r²SCAN+D3(BJ)-ATM predicts that a neutral vacant Se site (site 6 of 6) in Mg3CdZn2Se6 (#8) (36-atom supercell, referenced to the pure elements) has a formation energy of 4.27 eV.
PBEsol predicts that a neutral Na vacancy (site 1 of 2) in KNa2ScI6 (R3) (30-atom cell, from the pure elements) has a formation energy of 3.24 eV.
HSE06 predicts that a neutral vacant Nb site in ordered Ta0.5Nb0.5C (#160) (28-atom supercell, referenced to the pure elements) (remark: doubtful: it includes the strain energy of another functional's geometry) has a formation energy of 6.98 eV.
r2SCAN predicts that a neutral vacant S site (site 4 of 4) in Ag2SbAlS4 (#1) (32-atom supercell, referenced to the pure elements) (remark: doubtful: it includes the strain energy of another functional's geometry) has a formation energy of 1.35 eV.
PBEsol predicts that a neutral vacant B site in Eu3B2O6 (#167) (44-atom supercell, referenced to the pure elements) has a formation energy of -0.25 eV.
PBEsol gives a neutral vacant Fe site in xieite (iron chromite) (42-atom supercell, referenced to the pure elements) a formation energy of -1.49 eV.
optPBE-vdW gives a neutral vacant O site (site 3 of 4) in alpha-copper pyroarsenate (44-atom supercell, referenced to the pure elements) (remark: not the ground state; doubtful: it includes the strain energy of another functional's geometry) a formation energy of 1.40 eV.
HSE06 predicts that a neutral vacant Ga site (site 1 of 3) in Ba2Zn3Ga4Sn (#115) (30-atom supercell, referenced to the pure elements) (remark: doubtful: it includes the strain energy of another functional's geometry) has a formation energy of 0.99 eV.
r2SCAN gives a neutral vacant Al site (site 2 of 2) in In3GaAl2P6 (#6) (24-atom supercell, referenced to the pure elements) a formation energy of 5.30 eV.
PBEsol gives a neutral vacant P site (next to 6 Ti) in ZrTi3Sb2P2 (#156) (32-atom supercell, referenced to the pure elements) a formation energy of 4.62 eV.
vdW-DF3-opt2 predicts that a neutral Zr vacancy in ZrPdSi (Pnma) (24-atom cell, from the pure elements) has a formation energy of 4.28 eV.
r2SCAN predicts that a neutral Sc-on-Mg antisite in MgScNi4 (F-43m) (24-atom cell, from the pure elements) has a formation energy of -0.65 eV.
PBEsol gives a neutral vacant O site (site 2 of 2) in IrAl2O6 (#136) (36-atom supercell, referenced to the pure elements) a formation energy of 2.70 eV.
r2SCAN gives a neutral vacant Br site (6-fold site) in ordered TlBr0.6I0.4 (#12) (30-atom supercell, referenced to the pure elements) a formation energy of 3.27 eV.
vdW-DF3-opt2 gives a neutral Ti-on-Si antisite defect (3-fold site) in ScCoTiSi2 (#12) (30-atom supercell, referenced to the pure elements) (remark: doubtful: it includes the strain energy of another functional's geometry) a formation energy of 2.18 eV.
r2SCAN predicts that a neutral vacant O site in LiGaO2 (lithium gallate) (#122) (32-atom supercell, referenced to the pure elements) has a formation energy of 4.54 eV.